First-principles data

With ωB97M-V//ωB97X-D3(BJ), we obtain for dissociative electron attachment to gas-phase RhH₂F yielding H⁻ and RhHF (remark: not checked against measurements; a species has a lower, rearranged form) a thermodynamic energy threshold E_thr at 0 K of 1.92 eV.

Calculations on the gas-phase dissociative electron attachment e⁻ + GaCl2(NEtMe) → GaCl(NEtMe) + Cl⁻ with PBE0-D3(BJ)//ωB97X-D3(BJ) (remark: not checked against measurements) yield a thermodynamic energy threshold E_thr at 0 K of 0.76 eV.

With B2GP-PLYP-D3(BJ)//ωB97X-D3(BJ), we obtain for the gas-phase dissociative electron attachment e⁻ + InBr3(C2H4) → InBr3⁻ + C2H4 (remark: not checked against measurements) a thermodynamic energy threshold E_thr at 0 K of -1.88 eV.

With ωB97M-V//ωB97X-D3(BJ), we obtain for dissociative electron attachment to gas-phase IrH(CO)₂ yielding Ir(CO)₂⁻ + H (remark: not checked against measurements) a thermodynamic energy threshold E_thr at 0 K of 1.04 eV.

Calculations on electron-impact ion-pair formation from gas-phase CH₃CF₂CH₃ yielding CH₃CF₂⁺ and CH₃⁻ (parent molecule: 2,2-difluoropropane) with r²SCAN-D4//ωB97X-D3(BJ) (remark: not checked against measurements) yield a thermodynamic energy threshold E_thr at 0 K of 11.61 eV.

With ωB97M-V//ωB97X-D3(BJ), we obtain for the gas-phase dissociative ionization e⁻ + ZnCp → Zn + Cp⁺ + 2 e⁻ (remark: not checked against measurements; unsure, as CCSD(T) disagrees) a thermodynamic energy threshold E_thr at 0 K of 8.97 eV.

Calculations on the gas-phase dissociative electron attachment e⁻ + GaH3(CO) → GaH2(CO) + H⁻ with ωB97M-V//ωB97X-D3(BJ) (remark: not checked against measurements) yield a thermodynamic energy threshold E_thr at 0 K of 2.50 eV.

With B2GP-PLYP-D3(BJ)//ωB97X-D3(BJ), we obtain for the gas-phase dissociative ionization e⁻ + Ta(NtBu)H2 → TaH2 + NtBu⁺ (rearranged) + 2 e⁻ (remark: not checked against measurements; a ground state's spin is unsure) a thermodynamic energy threshold E_thr at 0 K of 12.77 eV.